r2SCAN+U predicts that delafossite YCuO2 (R-3m) has a shear modulus of 36 GPa and a Young's modulus E of 100 GPa.

r2SCAN+U gives ZrMoO4 (I4_1/amd) a shear modulus of 141 GPa and a Young's modulus E of 360 GPa.

r2SCAN+U+rVV10 predicts that Cu3SiO4 (P4/n) has a shear modulus of 39 GPa and a Young's modulus E of 107 GPa.

r2SCAN+rVV10 gives CuTaS3 (Pnma) a shear modulus of 29 GPa and a Young's modulus E of 74 GPa.

r2SCAN+rVV10 gives AgIn2SbTe2 (I-4m2) a shear modulus of 16 GPa and a Young's modulus E of 43 GPa.

DFT (r2SCAN) predicts that Ba3(PSe4)(PO4) (P-1) has a shear modulus of 15 GPa and a Young's modulus E of 39 GPa.

DFT (r2SCAN) predicts that Sc5O6 (C2/m) has a shear modulus of 105.8 GPa and a Young's modulus E of 262 GPa.

r2SCAN+U predicts that SrCu3Mn4O12 (Im-3) has a shear modulus of 129 GPa and a Young's modulus E of 322 GPa.

DFT (r2SCAN) gives Ba4Ir2O9 (P321) a shear modulus of 34 GPa and a Young's modulus E of 90 GPa.

DFT (r2SCAN) predicts that Ba6N3H2Br (C2/m) has a shear modulus of 17 GPa and a Young's modulus E of 44 GPa.

DFT (r2SCAN) predicts that CaNi4O8 (R-3m) has a shear modulus of 58 GPa and a Young's modulus E of 147 GPa.

DFT (r2SCAN) gives CaPbTi2O6 (R3) a shear modulus of 55 GPa and a Young's modulus E of 146 GPa.

r2SCAN+rVV10 gives CdBe2Se3 (Fdd2) a shear modulus of 35 GPa and a Young's modulus E of 90 GPa.

DFT (PBEsol) gives LaCr2Si2C (P4/mmm) a shear modulus of 124.1 GPa and a Young's modulus E of 297 GPa.

DFT (r2SCAN) gives LaRh2B2C (I4/mmm) a shear modulus of 62 GPa and a Young's modulus E of 169 GPa.

DFT (r2SCAN) predicts that Na2AgP (Cmcm) has a shear modulus of 19 GPa and a Young's modulus E of 48 GPa.

r2SCAN+U predicts that LiCoCrO4 (Imma) has a shear modulus of 76 GPa and a Young's modulus E of 194 GPa.

DFT (r2SCAN) predicts that Gd3CuO6 (P-1) has a shear modulus of 59 GPa and a Young's modulus E of 155 GPa.

DFT (r2SCAN) gives MgCoNi (Amm2) a shear modulus of 61 GPa and a Young's modulus E of 158 GPa.

DFT (r2SCAN) predicts that Sc3Co8Sn (P3m1) has a shear modulus of 24 GPa and a Young's modulus E of 68 GPa.

r2SCAN+rVV10 predicts that LiAuSe2 (C2/m) has a shear modulus of 15 GPa and a Young's modulus E of 41 GPa.

r2SCAN+U gives SnVO4 (P-1) a shear modulus of 100 GPa and a Young's modulus E of 258 GPa.

DFT (r2SCAN) gives Hf5TaC6 (C2/m) a shear modulus of 210 GPa and a Young's modulus E of 498 GPa.

r2SCAN+rVV10 gives NbW4 (R-3m) a shear modulus of 135.8 GPa and a Young's modulus E of 353 GPa.